Computed values

At the PET-OMAD-S (machine-learned potential) level, Mg₂YCP (P4mm) shows a volume of 17.8 Å³/atom.
At the DFT (PBEsol) level, Ga₂Al₂N₃Sb (P3m1) shows a density of states within about 0.2 eV of the Fermi level of 0.151 states/eV per atom.